r2SCAN gives CaCr2Al10 in P4/nmm a bulk modulus of 84 GPa. r2SCAN gives V3Ru2Ga2 in R-3m a bulk modulus of 195 GPa. r2SCAN gives CaTa4O8 in Cm a bulk modulus of 196 GPa. r2SCAN predicts that Sc4GeAsTe2 in P2/m has a bulk modulus of 76 GPa.